First-principles data

| crystal | space group | system | theory | remark | result |
|---|---|---|---|---|---|
| ZnInAlTe4 | I-4 | - | r2SCAN+rVV10 | - | isochoric specific heat at 298 K 0.232 J/(g K) |
| Cs5Nb2S4Cl9 | Immm | - | r2SCAN + SOC | - | undoped conductivity over relaxation time (a, 900 K) 0.00023 ×10¹⁸ per Ω m s; undoped conductivity over relaxation time (b, 900 K) 6.1e-07 ×10¹⁸ per Ω m s; undoped conductivity over relaxation time (c, 900 K) 9.1e-07 ×10¹⁸ per Ω m s |
| calcium magnesium neptunium nitride Ca2MgNpN4 | I4/mmm | evaluated at temperature T = 300 K | r2SCAN | - | median free path (heat carriers) 65 nm; median speed (heat carriers) 3.7 km/s; median lifetime (heat carriers) 18 ps |
| Cu2CdSiS4 | I-42m | evaluated at temperature T = 600 K | r2SCAN | - | frequency below which heat is carried (50%) 32 cm-1; frequency below which heat is carried (90%) 63 cm-1 |
| gadolinium yttrium oxide Gd5Y3O12 | I212121 | evaluated at temperature T = 300 K | r2SCAN | - | cubic forces at classical thermal displacements percent of harmonic 14; four phonon percent of heat carrying phonons scattering 2; tunnelling percent of conductivity 6 |
| PaOBr3 | C2/m | n-type carriers | r2SCAN + SOC | The electrons are so heavy that they may hop rather than move in bands, which the calculation assumes | highest power factor over relaxation time (300 K) 4.1 ×10¹⁰ W/(m K² s); highest power factor over relaxation time (600 K) 5.6 ×10¹⁰ W/(m K² s); highest power factor over relaxation time (900 K) 6.3 ×10¹⁰ W/(m K² s) |
| Pd2P2O7 | C2/c | - | r2SCAN | - | electron Frohlich coupling 1.10; electron polaron binding 93 meV; electron polaron mass 1.6 m_e; hole Frohlich coupling 3.19; mean longitudinal polar phonon 84 meV |
| lanthanum zinc nitride LaZn3N3 | P63/mmc | - | r2SCAN | - | highest phonon frequency 663 cm-1; mean phonon frequency 271 cm-1; Debye temperature of the mean phonon frequency 520 K; widest phonon gap 52 cm-1; zero point energy 50.4 meV/atom; isochoric specific heat at 298 K 0.391 J/(g K) |
| LuCuO2 | R-3m | - | r2SCAN | - | highest phonon frequency 742 cm-1; highest longitudinal phonon frequency at gamma 722 cm-1; mean phonon frequency 297 cm-1; Debye temperature of the mean phonon frequency 569 K; widest phonon gap 116 cm-1; zero point energy 55.2 meV/atom |
| orthorhombic perovskite PrRhO3 | - | evaluated at temperature T = 600 K | r2SCAN | - | lattice thermal conductivity within one 100 nm grain (a) 3.1 W/(m K); lattice thermal conductivity within one 100 nm grain (b) 2.8 W/(m K); lattice thermal conductivity within one 100 nm grain (c) 2.8 W/(m K) |
| O'3-NaMnO2 | - | - | r2SCAN+U | - | rms displacement along one axis at 298 K (Na) 0.091 Å; rms displacement along one axis at 298 K (Mn) 0.068 Å; rms displacement along one axis at 298 K (O) 0.078 Å |
| Nb3SBr7 | P3m1 | - | r2SCAN+rVV10 | - | vibrational free energy (50 K) 31 meV/atom; vibrational free energy (100 K) 27 meV/atom; vibrational free energy (200 K) 7 meV/atom; vibrational free energy (298 K) -23 meV/atom; vibrational free energy (600 K) -160 meV/atom; vibrational free energy (1000 K) -400 meV/atom |
| C6H4Cu2N2S2 | Ama2 | - | r2SCAN+rVV10 and r2SCAN | - | strongest infrared line 2137 cm-1; strongest infrared line's intensity 714 km/mol; total infrared intensity 1916 km/mol; highest polar longitudinal frequency 3214 cm-1 |
| magnesium gold oxide MgAuO2 | Cmmm | - | r2SCAN + SOC | The undoped crystal's own electrons and holes change the coefficient by 10 μV/K or more up to 10²⁰ per cm³ at 300 K, up to 10²⁰ at 600 K and up to 10²¹ at 900 K, and the second set's often at heavier doping and lower temperature too. Those values, of which some even have their sign reversed, hang on the overlap, and on giving electrons and holes the same relaxation time. r2SCAN can close a real gap. HSE06 gives these bands a gap of 0.37 eV | undoped carriers of each sign (300 K) 2.5e+20 per cm³; undoped carriers of each sign (600 K) 3.8e+20 per cm³; undoped carriers of each sign (900 K) 5.6e+20 per cm³ |
| calcium aluminum oxide CaAl12O19 | P63mc | - | r2SCAN | - | rms displacement along one axis at 298 K (Ca) 0.133 Å; rms displacement along one axis at 298 K (Al) 0.059 Å; rms displacement along one axis at 298 K (O) 0.065 Å |
| SrBPO5 | P3121 | - | r2SCAN | without LO-TO splitting | top optical phonon 1211 cm⁻¹ |